First-principles data

[r²SCAN] Cu2InGaSe4 (110) [I-4], outermost layer Se, subsurface CuGa, from the bulk band edges: electron affinity = 4.78 eV